[rev-vdW-DF2//r2SCAN+rVV10] α-cristobalite SiO2(101) with 4.9 single silanols per nm², reaction Sn-O-H* + AlMe3 → Sn-O-AlMe2* + CH4 (next cycle's ligand exchange; following O-H* + SnCl4 → O-SnCl3* + HCl and then O-SnCl3* + H2O → O-SnCl2(OH)* + HCl and then O-SnCl2(OH)* + H2O → O-SnCl(OH)2* + HCl and then O-SnCl(OH)2* + H2O → O-Sn(OH)3* + HCl; the grafted Sn is bonded to one O and one OH of the surface), 1.63 nm² cell (remark: not checked against measurements; the starting surface has a lower form): E(pre-reaction complex) − E(surface) − E(gas-phase reactant) = -1.22 eV, ΔE from infinitely separated reactants to infinitely separated products = -2.40 eV, overall reaction energy at the most favourable site found (isolated reactants → isolated products) = -2.45 eV, net energy change for adsorption plus surface reaction, starting from separated reactants and excluding product desorption = -2.60 eV, energy of desorption of the volatile reaction product = 0.20 eV